DFT results

- Na<sub>2</sub>NiHfO<sub>4</sub> in P2/m, #10: harmonic phonons (r²SCAN+U, with PBEsol+U's Born charges) lowest optical phonon frequency at Γ from r2SCAN+U (negative if imaginary) 121 cm⁻¹, max. phonon frequency at q = 0 (r2SCAN+U, without NAC) 625 cm⁻¹, r2SCAN+U frequency of the lowest cell-doubling zone-boundary phonon (imaginary modes listed as negative) 59 cm⁻¹, imaginary soft-mode frequency from r2SCAN with a Hubbard U correction (most negative value, 0 if none) 0 cm⁻¹, maximum phonon frequency (r2SCAN+U) 644 cm⁻¹, average vibrational frequency from r2SCAN with a Hubbard U correction 312 cm⁻¹
- Lu<sub>4</sub>B<sub>6</sub>O<sub>15</sub> in R3, #146: r²SCAN, of the electrons alone, at long wavelengths birefringence δ 0.043, refraction index 1.631